Computed values

At the PBEsol level, an atomically thin sheet of SbNbC₂ (-1.2% in-plane uniaxial strain perpendicular to the shortest lattice vector) shows an average nearest-neighbour interatomic distance of 2.081 angstrom, a separation of the outermost nuclei along the surface normal of 3.666 angstrom, a minimum first-shell distance around Nb of 2.009 angstrom, a longest Nb bond length in the first coordination shell of 2.103 angstrom and a resulting in-plane strain in the transverse direction of 0.499 %.
At the PBE level, an atomically thin sheet of GeSSe shows an average nearest-neighbour interatomic distance of 2.486 angstrom, a separation of the outermost nuclei along the surface normal of 3.093 angstrom, a lattice parameter a of 3.532 angstrom, a length of lattice vector b of 6.126 angstrom and an average nearest-neighbor distance at the 6-coordinate Ge site of 2.508 angstrom.
At the PBEsol level, CuPt-ordered Ga2PAs in R3m (on the lattice of Al2PAs) shows an average nearest-neighbour interatomic distance of 2.390 angstrom and an average nearest-neighbor distance at the 4-coordinate Ga site of 2.414 angstrom.
According to PBE, the sodium molybdenum oxide Na₂MoO₄ in Cmcm, No. 63 (at the lattice parameters of Na₂CrO₄) has an average nearest-neighbour interatomic distance of 1.918 angstrom and an average nearest-neighbor distance at the 4-coordinate Mo site of 1.774 angstrom.
According to PBE, the lithium thallium indium fluoride LiTl₂InF₆ in Fm3̄m, No. 225 (+2% [001] uniaxial strain, lateral dimensions fixed) has an average nearest-neighbour interatomic distance of 2.309 angstrom, a minimum first-shell distance around In of 2.122 angstrom and a longest In bond length in the first coordination shell of 2.123 angstrom.
According to r2SCAN, Nb₂CAs MAX phase in P6₃/mmc, No. 194 (under biaxial strain of +1.5% in the (0001) plane, other dimensions fixed) has an average nearest-neighbour interatomic distance of 2.365 angstrom, a minimum first-shell distance around As of 2.699 angstrom and a longest As bond length in the first coordination shell of 2.699 angstrom.
According to PBEsol, the indium scandium oxide InScO₃ in R32, No. 155 (applied [11̄00]–[0001] shear of +2.25%) has an average nearest-neighbour interatomic distance of 2.092 angstrom, a minimum first-shell distance around In of 2.114 angstrom and a longest In bond length in the first coordination shell of 2.296 angstrom.
At the PBEsol level, Li₅SbO in F4̄3m, No. 216 (at the lattice parameters of Li₅BiO) shows an average nearest-neighbour interatomic distance of 2.134 angstrom and an average nearest-neighbor distance at the 16-coordinate Sb site of 3.276 angstrom.
According to PBEsol, the tantalum niobium nitride TaNb₅N₆ in C2/m, No. 12 (under biaxial strain of +2% in the (001) plane, other dimensions fixed) has an average nearest-neighbour interatomic distance of 2.183 angstrom, a minimum first-shell distance around N of 2.107 angstrom and a longest N bond length in the first coordination shell of 2.292 angstrom.
At the PBEsol level, La2Sn2O7 in Fd-3m (-4.5% biaxial strain in the (001) plane, other dimensions held) shows an average nearest-neighbour interatomic distance of 2.086 angstrom, a minimum first-shell distance around La of 2.248 angstrom and a longest La bond length in the first coordination shell of 2.536 angstrom.
According to PBE, a sheet of Hf3Se5S (+2.4% biaxial strain in its plane) has an average nearest-neighbour interatomic distance of 2.646 angstrom, a separation of the outermost nuclei along the surface normal of 3.098 angstrom, a minimum first-shell distance around S of 2.569 angstrom and a longest S bond length in the first coordination shell of 2.569 angstrom.
According to PBE, the titanium boride TiB in Pnma, No. 62 (applied [100]–[001] shear of +4.5%) has an average nearest-neighbour interatomic distance of 2.075 angstrom, a minimum first-shell distance around B of 1.808 angstrom and a longest B bond length in the first coordination shell of 1.813 angstrom.
According to PBEsol, the tungsten platinum silicide WPtSi in Pnma, No. 62 (at the lattice parameters of TiPtSi) has an average nearest-neighbour interatomic distance of 2.395 angstrom and an average nearest-neighbor distance at the 15-coordinate W site of 2.932 angstrom.
According to r2SCAN, CaAgAs in P63/mmc (on the lattice of SrAgAs) has an average nearest-neighbour interatomic distance of 2.865 angstrom and an average nearest-neighbor distance at the 12-coordinate Ca site of 3.354 angstrom.
According to PBEsol, cubic SrF2 in Fm-3m (+2.4% biaxial strain in the (110) plane, other dimensions held) has an average nearest-neighbour interatomic distance of 2.523 angstrom, a minimum first-shell distance around F of 2.523 angstrom and a longest F bond length in the first coordination shell of 2.552 angstrom.
At the PBEsol level, ordered Ga₀.₇₅Al₀.₂₅P₀.₇₅Sb₀.₂₅ in P3m1, No. 156 (at the lattice parameters of Ga₃AlAs₃Sb) shows an average nearest-neighbour interatomic distance of 2.463 angstrom and an average nearest-neighbor distance at the 4-coordinate P site of 2.467 angstrom.
At the PBE level, AlB₂N₃ in Imm2, No. 44 (applied [010]–[001] shear of +2.25%) shows an average nearest-neighbour interatomic distance of 1.618 angstrom, a minimum first-shell distance around B of 1.567 angstrom and a longest B bond length in the first coordination shell of 1.646 angstrom.
At the PBEsol level, HfSiO₄ in Fmmm, No. 69 (at the lattice parameters of TiSiO₄) shows an average nearest-neighbour interatomic distance of 1.675 angstrom and an average nearest-neighbor distance at the 4-coordinate Hf site of 1.871 angstrom.
According to PBEsol, ordered TaAs₁.₅P₀.₅ in Cm, No. 8 (+2% [001] uniaxial strain, lateral dimensions fixed) has an average nearest-neighbour interatomic distance of 2.576 angstrom, a minimum first-shell distance around As of 2.426 angstrom and a longest As bond length in the first coordination shell of 2.986 angstrom.
At the r2SCAN level, an atomically thin sheet of indium sulfide InS (both in-plane lattice constants changed by -0.5%) shows an average nearest-neighbour interatomic distance of 2.524 angstrom, a separation of the outermost nuclei along the surface normal of 3.122 angstrom, a minimum first-shell distance around S of 2.524 angstrom and a longest S bond length in the first coordination shell of 2.585 angstrom.
According to LDA, PtGe in R-3m (on the lattice of SnGe) has an average nearest-neighbour interatomic distance of 2.392 angstrom and an average nearest-neighbor distance at the 4-coordinate Pt site of 2.553 angstrom.
At the PBE level, Sn3Ge3N8 in Pm (+2.25% biaxial strain in the (100) plane, other dimensions held) shows an average nearest-neighbour interatomic distance of 1.936 angstrom, a minimum first-shell distance around Sn of 2.025 angstrom and a longest Sn bond length in the first coordination shell of 2.126 angstrom.
At the r2SCAN+rVV10 level, Pb2SnGeF8 in P4mm (on the lattice of Ca2SnGeF8) shows an average nearest-neighbour interatomic distance of 2.201 angstrom and an average nearest-neighbor distance at the 13-coordinate Pb site of 2.754 angstrom.
At the PBEsol level, the sodium nickel oxide NaNiO₂ in P1̄, No. 2 (at the lattice parameters of NaMnO₂) shows an average nearest-neighbour interatomic distance of 2.006 angstrom and an average nearest-neighbor distance at the 4-coordinate Ni site of 1.888 angstrom.